At the r²SCAN+rVV10 level, germanium-site iridium (Ir$_{Ge}$) in ordered GeSe$_{0.75}$S$_{0.25}$ (P$\bar{1}$) (ordered alloy, Wyckoff position 2i with 1 S and 2 Se neighbors at an average distance of 2.53 Å) shows a distance from the Ir atom to its nearest neighbour, S (charge +1) of 2.44 Å, a displacement of the Ir atom from the lattice site (charge +1) of 0.97 Å, a distance from the Ir atom to its nearest neighbour, S (charge 0) of 2.44 Å, a displacement of the Ir atom from the lattice site (charge 0) of 0.95 Å, a distance from the Ir atom to its nearest neighbour, Ge (charge -1) of 2.44 Å and a displacement of the Ir atom from the lattice site (charge -1) of 0.92 Å.